Simulation summary

[DFT (r2SCAN)] In₂S₈Zn₅ (I4̄m2): volume = 21.6 Å³ per atom
[BEEF-vdW] B₄Co₃Fe₄Pd (Amm2), sheared by +1.8% between the [100] and [010] axes: density of states within about 0.4 eV of the Fermi level = 0.844 states/eV per atom, spin polarisation near the Fermi level = -37.02 %, largest spin moment on one atom = 1.995 μB
[DFT-PBEsol] AsCaCu (P6̄2m): theoretical band gap = 0.00 eV
[r²SCAN+D3(BJ)+SOC] O (P4₂/mnm), at 4 GPa: largest spin moment on one atom = 0.831 μB, largest orbital moment on one atom, in size = 0.001 μB